DFT (PBE) run on α-MnTe, ε_biax = +2.4% in the (0001) plane, all other strains zero finished: average nearest-neighbor distance ⟨d_NN⟩ = 2.911 Å, smallest first-neighbour distance of tellurium = 2.911 Å, longest Te bond length in the first coordination shell = 2.911 Å
r2SCAN meta-GGA run on SrC2N2Se2 (#15), using the SrC2N2S2 cell parameters finished: average nearest-neighbor distance ⟨d_NN⟩ = 1.558 Å, mean radius of the first coordination shell around the selenium site = 1.771 Å
DFT (PBEsol) run on AlGaPAs (Pmc21), +3.6% shear strain between [001] and [010] finished: average nearest-neighbor distance ⟨d_NN⟩ = 2.385 Å, smallest first-neighbour distance of arsenic = 2.433 Å, longest As bond length in the first coordination shell = 2.455 Å
DFT (PBEsol) run on TiCo2Ta (P4/mmm), +1.2% shear strain between [001] and [110] finished: average nearest-neighbor distance ⟨d_NN⟩ = 2.578 Å, smallest first-neighbour distance of cobalt = 2.578 Å, longest Co bond length in the first coordination shell = 2.599 Å
DFT (PBE) run on CoCl2, two-dimensional (2D) nanosheet, isotropic in-plane strain of +2.4% finished: average nearest-neighbor distance ⟨d_NN⟩ = 2.462 Å, thickness t measured between outermost atomic centres = 2.575 Å, smallest first-neighbour distance of cobalt = 2.462 Å, longest Co bond length in the first coordination shell = 2.462 Å
DFT (PBEsol) run on Fe2Co3Pt3 (#115), applied [001]–[100] shear of +1.5% finished: average nearest-neighbor distance ⟨d_NN⟩ = 2.552 Å, smallest first-neighbour distance of iron = 2.534 Å, longest Fe bond length in the first coordination shell = 2.690 Å
DFT (PBEsol) run on HfSi3O8 (#12), using the GeSi3O8 cell parameters finished: average nearest-neighbor distance ⟨d_NN⟩ = 1.763 Å, mean distance d_avg of the 6 nearest atoms from the Hf site = 1.979 Å
DFT (PBEsol) run on PbFCl-type ZrOS, -3% [110] uniaxial strain, lateral dimensions fixed finished: average nearest-neighbor distance ⟨d_NN⟩ = 2.336 Å, smallest first-neighbour distance of oxygen = 2.159 Å, longest O bond length in the first coordination shell = 2.159 Å
DFT (PBEsol) run on β-Si3N4, ε_biax = +2.25% in the (11-20) plane, all other strains zero finished: average nearest-neighbor distance ⟨d_NN⟩ = 1.758 Å, smallest first-neighbour distance of silicon = 1.753 Å, longest Si bond length in the first coordination shell = 1.775 Å
PBE+D3(BJ) run on W3MoSe4Te3S (Pm), +1.12% shear strain between [100] and [010] finished: average nearest-neighbor distance ⟨d_NN⟩ = 2.547 Å, smallest first-neighbour distance of selenium = 2.526 Å, longest Se bond length in the first coordination shell = 2.553 Å
DFT (PBE) run on ScSi3 (Pm-3m), on the lattice of ScGa3 finished: average nearest-neighbor distance ⟨d_NN⟩ = 2.918 Å, mean distance d_avg of the 12 nearest atoms from the Si site = 2.918 Å
r2SCAN meta-GGA run on Sn4S2SeTe (#119), using the Ge4S2SeTe cell parameters finished: average nearest-neighbor distance ⟨d_NN⟩ = 2.717 Å, mean distance d_avg of the 6 nearest atoms from the Sn site = 2.809 Å
DFT (PBE) run on hcp Li, applied [11-20]–[1-100] shear of +5.4% finished: average nearest-neighbor distance ⟨d_NN⟩ = 2.983 Å, smallest first-neighbour distance of lithium = 2.983 Å, longest Li bond length in the first coordination shell = 3.126 Å
DFT (PBEsol) run on MnFeNi2 (Pmmm), +1.2% shear strain between [010] and [001] (remark: not the ground state) finished: average nearest-neighbor distance ⟨d_NN⟩ = 2.442 Å, smallest first-neighbour distance of iron = 2.442 Å, longest Fe bond length in the first coordination shell = 2.490 Å
DFT (PBEsol) run on Ca2In (#62), ε_biax = +2% in the (001) plane, all other strains zero finished: average nearest-neighbor distance ⟨d_NN⟩ = 3.254 Å, smallest first-neighbour distance of calcium = 3.200 Å, longest Ca bond length in the first coordination shell = 4.006 Å
DFT (PBEsol) run on IrCu7 (#123), +1.5% [110] uniaxial strain, lateral dimensions fixed finished: average nearest-neighbor distance ⟨d_NN⟩ = 2.542 Å, smallest first-neighbour distance of iridium = 2.567 Å, longest Ir bond length in the first coordination shell = 2.605 Å
DFT (PBE) run on rock-salt MgS (Fm-3m), +5.4% shear strain between [001] and [110] finished: average nearest-neighbor distance ⟨d_NN⟩ = 2.615 Å, smallest first-neighbour distance of magnesium = 2.615 Å, longest Mg bond length in the first coordination shell = 2.616 Å
r2SCAN meta-GGA run on Ba3Al2Si2 (#71), ε_biax = +1% in the (001) plane, all other strains zero finished: average nearest-neighbor distance ⟨d_NN⟩ = 2.989 Å, smallest first-neighbour distance of aluminum = 2.563 Å, longest Al bond length in the first coordination shell = 2.602 Å
DFT (PBE) run on PbO, two-dimensional (2D) nanosheet, +3% in-plane uniaxial strain perpendicular to the shortest lattice vector, other dimensions fixed finished: average nearest-neighbor distance ⟨d_NN⟩ = 2.356 Å, thickness t measured between outermost atomic centres = 2.346 Å, smallest first-neighbour distance of lead = 2.356 Å, longest Pb bond length in the first coordination shell = 2.376 Å
rev-vdW-DF2 run on MoW3Te8 (#44), -2.25% [001] uniaxial strain, lateral dimensions fixed finished: average nearest-neighbor distance ⟨d_NN⟩ = 2.719 Å, smallest first-neighbour distance of tellurium = 2.717 Å, longest Te bond length in the first coordination shell = 2.734 Å
DFT-LDA run on CuAu-ordered AlGaAs2 (P-4m2), +1% uniaxial strain along [100], other dimensions held finished: average nearest-neighbor distance ⟨d_NN⟩ = 2.435 Å, smallest first-neighbour distance of arsenic = 2.435 Å, longest As bond length in the first coordination shell = 2.442 Å
r2SCAN meta-GGA run on KYSn2O6 (#38) (remark: doubtful) finished: average nearest-neighbor distance ⟨d_NN⟩ = 2.132 Å, lattice parameter a = 8.098 Å, b = 5.674 Å, lattice parameter c = 5.768 Å, mean distance d_avg of the 6 nearest atoms from the Sn site = 2.042 Å
DFT (PBEsol) run on Ir2PtPdSi4 (#6), using the Ir2PtCoSi4 cell parameters finished: average nearest-neighbor distance ⟨d_NN⟩ = 2.384 Å, mean distance d_avg of the 10 nearest atoms from the Pd site = 2.620 Å
DFT (PBE) run on LiV2O4 (#11), -4.5% [001] uniaxial strain, lateral dimensions fixed finished: average nearest-neighbor distance ⟨d_NN⟩ = 1.906 Å, smallest first-neighbour distance of oxygen = 1.825 Å, longest O bond length in the first coordination shell = 2.099 Å